Simulation summary

[r2SCAN+rVV10] Ba5GeN2 (space group Pmmn): volume = 29.6 Å³ per atom
[DFT (r2SCAN)] Au2RuO5 (space group Pbam): volume = 13.8 Å³ per atom